DFT results

* InGaZnO4 (amorphous), Ga atom (bonded to 4 O at 1.84 to 1.90 Å), quenched structure 4, no defects: DFT (r2SCAN) (remark: such values missed their lab check; a learned potential made the glass) quadrupole coupling C_Q of ⁷¹Ga -19.3 MHz, field-gradient asymmetry η 0.59
* gas-phase dissociation AsHEt → AsH + C2H5: r2SCAN-D4//ωB97X-D3(BJ) (remark: not checked against measurements) bond dissociation energy at 0 K 2.24 eV
* adsorbed SiH3F on Co/Si-terminated CoSi(100): rev-vdW-DF2 (remark: some starts fell apart, so it may be short-lived) zero-point energy change on adsorption 0.01 eV, net Bader charge on the adsorbate -0.07 e, work function change on adsorption (one adsorbate per 1.17 nm²) 0.41 eV, highest harmonic wavenumber of the adsorbate 2109 cm-1
* Si(111), with one F on each top Si atom, etch step (*Si)2SiF2 + H(g) → (*Si)SiHF2 + *Si• (H• breaking the Si-Si back bond; once the site has reacted with 1 F2), 1.15 nm² cell: HSE06-D3(BJ)//r2SCAN+rVV10 with a ωB97M-V cluster correction (remark: not checked against measurements; an adsorbed atom starts beneath the surface) reaction energy (from the separated reactants to the product) -1.50 eV
* CH3CH2OH(ads) → CH3CHOH(ads) + H(ads) on the Cu(111) surface: harmonic transition-state theory on r2SCAN+rVV10//rev-vdW-DF2 (remark: the same calculation in rev-vdW-DF2 missed its lab check on barriers) log10 of the forward rate constant in s⁻¹ (200 °C) -0.3, log10 of the forward rate constant in s⁻¹ (300 °C) 2.0, log10 of the forward rate constant in s⁻¹ (400 °C) 3.5, log10 of the backward rate constant in s⁻¹ (300 °C, per site at unit coverages) 8.4, log10 of the reaction probability per collision from the gas (300 °C) -8.5
* amorphous Al2O3 with 7.2×10¹⁴ OH/cm², reaction MoCl5 → MoCl4* + Cl* at a full inhibitor layer of acetic acid (bound by AcOH + OH* → C2H3O2* + H2O; 5.4 per nm²), simulation cell cross-section 1.11 nm²: optB88-vdW//r2SCAN+rVV10 (remark: not checked against measurements; from a constrained structure, not a true saddle; one patch of a glass that a learned potential made; the reference layer relaxed to a lower form; the slab has a lower form) transition-state energy (relative to the separated reactants) 2.64 eV, activation barrier (from the adsorbed state) 3.88 eV, shift of the transition-state energy by the inhibitor (inhibited less uninhibited surface, each at its best site) 4.22 eV
* gaseous CF3CHF, name: 1,2,2,2-tetrafluoroethyl radical: binary-encounter-Bethe (BEB) theory on Hartree-Fock orbitals with an ωB97M-V threshold (remark: not checked against measurements) total electron-impact ionization cross section at 100 eV 6.84 Å², total electron-impact ionization cross section at 200 eV 6.42 Å², total electron-impact ionization cross section at 500 eV 4.31 Å², total electron-impact ionization cross section at 1000 eV 2.76 Å²
* monoclinic HfO2 (space group P2_1/c, No. 14), Cr substitutional on Hf, charge -2, spin 2, about C1 symmetry, nucleus: O with 3 Hf at 2.05 to 2.17 Å, 2.76 Å from the atom with the most spin: r2SCAN on HSE06 geometries quadrupole coupling eQVzz/h of ¹⁷O 0.74 MHz, net spin on the atom (in its Voronoi cell) 0.027 electrons